We ran DFT-PBE on NbTi3O8 (space group Pmm2) (+1.2% biaxial strain in the (010) plane) and found that its atomic volume is 18.0 Å^3/atom.
When NaCl-type NaBr is calculated with PBE0@PBE, the calculated energy band gap is 5.96 eV. As measured, NaBr (Fm-3m) has a band gap of 7.5 eV (NaCl structure).